[r2SCAN on HSE06 geometries] h-boron nitride in P6_3/mmc, Al–B defect pair (Al_B–B_N), at the measured lattice, charge -1, spin 1/2, about Cs symmetry, nucleus: N with 2 B at 1.41 Å and 1 Al at 1.77 Å, 3.13 Å from the atom with the most spin, mean of 2 alike: ¹⁴N NQCC = -1.96 MHz, net spin within the atom's Voronoi cell = 0.016 electrons
[r2SCAN on HSE06 geometries] β-trisilicon tetranitride in P6_3/m, Hg dopant on a Si site, charge -3, spin 1/2, about Cs symmetry, nucleus: N with 3 Si at 1.74 to 1.76 Å, 3.15 Å from the atom with the most spin (remark: this charge is never the stable one): ¹⁴N NQCC = -2.47 MHz, net spin within the atom's Voronoi cell = 0.050 electrons
[HSE06] wurtzite GaN in P63mc, Be on Ga's site next to Mg on Ga's site, charge -1, spin 1/2, about C1 symmetry, nucleus: N with 1 Be at 1.83 Å and 3 Ga at 1.94 to 1.96 Å, 2.79 Å from the atom with the most spin (remark: the sign means little, as η is near 1): ¹⁴N NQCC = -0.65 MHz, quadrupolar asymmetry parameter η_Q = 0.98
[r2SCAN on HSE06 geometries] wurtzite aluminium nitride in P6_3mc, Zr–N defect pair (Zr_Al–N_i), charge +1, spin 1/2, about C1 symmetry, nucleus: N with 4 Al at 1.86 to 1.90 Å, 3.73 Å from the atom with the most spin: ¹⁴N NQCC = -0.54 MHz, net spin within the atom's Voronoi cell = 0.028 electrons